Calculated properties

r²SCAN-D4/SMD//B3LYP-D4 with no outer waters gives the aqueous conversion of [TiO(C2H3O2)2(H2O)2] (distorted pentagonal bipyramidal, singlet, ligand bound by 4 carboxyl O) to [Ti(C2H3O2)(C2H4O2)(OH)3] (octahedral, singlet, ligand bound by 3 carboxyl O, protonated at carboxyl O) (balanced by liquid water; ligand, in any protonation state: acetate) (remark: not checked against measurements) a standard Gibbs energy change at 25 °C of 2.0 kJ/mol.